We ran r²SCAN on Al solute at the (101̄2)[12̄10] symmetrical tilt grain boundary in hcp Ru (solute swapped for a Ru atom 1.9 Å from the plane of the boundary, one per 0.69 nm² of boundary area) (remark: this method missed its lab check) and found that its E_seg relative to a substitutional site in bulk Ru (negative if bound) is -0.22 eV.